Simulation summary

Li3CrF6 in C2/c by r²SCAN+U -> magnetisation 0.35 T
Zn17Ga2 in R-3m by r2SCAN -> interband ε2 (0.5 eV) 201, interband ε2 (0.75 eV) 145, interband ε2 (1 eV) 89, interband ε2 (1.25 eV) 78, interband ε2 (1.5 eV) 51, interband ε2 (2 eV) 30
RbLi6NbO6 in R-3m by r2SCAN -> mean Bader charge (Rb) 0.78 e, mean Bader charge (Li) 0.88 e, mean Bader charge (Nb) 2.85 e, mean Bader charge (O) -1.49 e
Ti3Pd2Al2 in R-3m by r2SCAN -> nearest neighbours (Pd–Al) 2.64 Å, nearest neighbours (Ti–Pd) 2.64 Å
LuFe6Ga6 in Immm by r2SCAN -> calculated band gap 0.00 eV
La8Co2S in C2/m by r2SCAN -> net moment 0.00 μB/atom
Y2C in Cmcm by r2SCAN -> net moment 0.05 μB/atom
La3In in P6_3/mmc by r2SCAN -> electrons per atom (filled shells, La 5d) 2.3, band centre from the Fermi level (filled shells, La 5d) -1.12 eV, electrons per atom (filled shells, La 4f) 0.1, band centre from the Fermi level (filled shells, La 4f) -0.78 eV, electrons per atom (filled shells, In 5s) 1.1, band centre from the Fermi level (filled shells, In 5s) -5.30 eV